Computed values

c-BN, pair made of a substitutional beryllium impurity at the boron site and the nitrogen vacancy, charge -1, spin 1/2, about Cs symmetry, nucleus: B with 3 N at 1.54 to 1.62 Å, 2.67 Å from the atom with the most spin, mean of 2 alike by r2SCAN on HSE06 geometries -> quadrupole coupling eQVzz/h of ¹¹B -0.53 MHz, net spin on the atom (in its Voronoi cell) 0.103 electrons
periclase (MgO), pair made of a substitutional boron impurity at the magnesium site and the magnesium vacancy, charge 0, spin 1/2, about Cs symmetry, nucleus: B with 3 O at 1.39 to 1.45 Å and 2 Mg at 2.40 Å, part of the defect, 3.34 Å from the atom with the most spin by r2SCAN on HSE06 geometries (remark: HSE06, which gave the structure, may spread the hole too far) -> quadrupole coupling eQVzz/h of ¹¹B 3.43 MHz, net spin on the atom (in its Voronoi cell) -0.001 electrons